Computed values

Compound & Theory & Minimum interfacial distance [angstrom] & Interface dipole [eV] \\
\hline
cubic TiN(100) on top of tetragonal BaHfN$_{2}$(001) & r²SCAN+rVV10 & 2.05 & 2.74 \\
Fm-3m Ag(110) on I-42d AgAlSe2(101) & r²SCAN+rVV10 & 2.61 & -0.846 \\
cubic CoSi(111) on top of rhombohedral MoS$_{2}$(0001) & r²SCAN+rVV10 & 2.21 & -0.134 \\
cubic LuS(100) on top of rhombohedral NaErS$_{2}$(10$\bar{1}$4) & r²SCAN+rVV10 & 2.77 & -0.371 \\
FeB-type ZrGe(110) on top of cubic MgSe(100) & r²SCAN+rVV10 & 2.79 & -0.0174 \\
3C-Ag(110) on top of cubic AgSbF$_{6}$(110) & r²SCAN+rVV10 & 2.37 & -2.89 \\
cubic FeNi$_{3}$(111) on top of rhombohedral MgTiO$_{3}$(0001) & r²SCAN+rVV10 & 2.33 & 2.02 \\
P63/mmc PtSn(10-10) on Ia-3 La2O3(110) & r²SCAN+rVV10 & 2.08 & 2.63 \\